Simulation summary

[DFT (r2SCAN)] monoclinic Nb4PdPt3Ge4 (niobium palladium platinum germanide) [Pm]: mean interatomic distance between platinum and its 4 nearest neighbouring atoms = 2.498 Å, mean interatomic distance between palladium and its 4 nearest neighbouring atoms = 2.478 Å
[DFT (r2SCAN)] monoclinic Zr2PtGeSi [C2/m]: mean interatomic distance between platinum and its 4 nearest neighbouring atoms = 2.483 Å
[r2SCAN+rVV10] triclinic PdPtSe2O6 [P-1]: mean interatomic distance between platinum and its 4 nearest neighbouring atoms = 2.013 Å